{"compound": "Ti5Au", "space_group": "C2/m", "method": "PET-MAD-S 1.6 (machine-learned potential)", "remark": "doubtful: it relaxed to a cell whose proportions differ from the given one's by over 8%", "lowest optical phonon at the zone centre (negative if imaginary) [cm⁻¹]": 104.4}
{"compound": "ZrTe3", "space_group": "P4/mmm, tetragonal", "method": "PBEsol", "lowest optical phonon at the zone centre (negative if imaginary) [cm⁻¹]": -28.48}
{"compound": "Sr4Zn3Ga", "space_group": "Pmm2", "method": "HSE06", "lowest optical phonon at the zone centre (negative if imaginary) [cm⁻¹]": 39.36}
{"compound": "SbO2IF8", "space_group": "P21/c, monoclinic", "method": "rVV10", "lowest optical phonon at the zone centre (negative if imaginary) [cm⁻¹]": 35.22}